Simulation summary

| Compound | System | Theory | Remark | Isotropic ⁵⁷Fe hyperfine coupling a [MHz] | Axial ⁵⁷Fe hyperfine coupling b (A∥ = a + 2b) [MHz] |
|---|---|---|---|---|---|
| gallium nitride (GaN) | Ca(Ga)–Fe(Ga) pair, charge +1, spin 5/2, about Cs symmetry, nucleus: Fe with 4 N at 1.83 to 1.94 Å, part of the defect and with the most spin | HSE06 hybrid DFT | transition-metal guests' couplings missed their lab check; the ground state is unsure; the orbital term is left out, and may be large | -11.0 | -1.17 |